DFT results

InGaZnO$_4$ with an amorphous structure, Ga atom (bonded to 4 O; 3.11 Å from the defect) at an O vacancy (charge +2; the missing O was bonded to 2 In and 1 Zn; nearest metals Zn at 2.1 Å, In at 2.2 Å, In at 2.4 Å, Ga at 3.1 Å and Ga at 3.4 Å) | r2SCAN meta-GGA (remark: such values missed their lab check; a learned potential made the glass) | NQCC C_Q for Ga-71: -12.8 MHz | quadrupole asymmetry parameter η: 0.30
Ga$_2$O$_3$ with an amorphous structure, Ga atom (bonded to 4 O; 3.76 Å from the defect) at an O vacancy holding one H (charge +1; as H on metal; the missing O was bonded to 3 Ga; nearest metals Ga at 1.7 Å, Ga at 1.8 Å, Ga at 2.4 Å, Ga at 3.0 Å and Ga at 3.1 Å) | LAK on r2SCAN geometries (remark: such values missed their lab check; a learned potential made the glass; includes a lasting rearrangement of the glass) | NQCC C_Q for Ga-71: 18.4 MHz